[DFT (r2SCAN)] CoCu5 in Pm: theoretical Eg = 0.0 eV
[HSE12s] HfZrW2C4 in C2/m, (010) surface, 6.3 Å film (remark: doubtful): near-Fermi-level density of states (DOS, window half-width ≈ 0.2 eV) = 0.406 states/eV per atom
[DFT (r2SCAN)] Ti4AuAsN2 in P-6m2: near-Fermi-level density of states (DOS, window half-width ≈ 0.4 eV) = 0.475 states/eV per atom
[DFT-LDA] ZrNb2Mo2 in Cmcm, No. 63, (0 0 1) face, 7.0 Å thin film: vacuum work function = 4.4 eV
[DFT (PBEsol)] Hf4ZrTiN4O6 in Cm: mixing enthalpy with respect to Amm2 Hf2TiN2O3 and Amm2 Hf2ZrN2O3 = 3.459 meV per atom
[HSEsol] TaCoSi in Pnma, No. 62, point defect Ti_Ta, 1 of 8 replaced: near-Fermi-level density of states (DOS, window half-width ≈ 0.4 eV) = 0.253 states/eV per atom
[DFT-LDA] Cd2Ge2AsP3 in C2, No. 5: volume = 22 Å³ per atom
[MACE-MPA-0+D3(BJ) (machine-learned potential)] AgAlO2 in Pna21, Br substituting for O (2-fold site), 1 in 16: energy of substitution = 2.9 eV
[hybrid DFT (HSE06)] Ti5NbTa2C6 in Amm2, No. 38: theoretical Eg = 0.0 eV
[SOGGA] Sc5Sb4S in I4/mmm, No. 139, (1 1 0) face, 5.7 Å thin film: near-Fermi-level density of states (DOS, window half-width ≈ 0.2 eV) = 0.413 states/eV per atom
[r²SCAN+SOC] Ca2Pt3AlGe4 in P-4m2, No. 115, neutral point defect Pt_Ge (site 3 of 3), supercell size: 30 atoms, reference: pure elements (remark: doubtful: it includes the strain energy of another functional's geometry): formation energy = 0.2 eV
[v2-sregTM] AgZnIn in P3m1, No. 156, point defect Mg_In, 1 of 9 replaced (remark: doubtful): near-Fermi-level density of states (DOS, window half-width ≈ 0.4 eV) = 0.305 states/eV per atom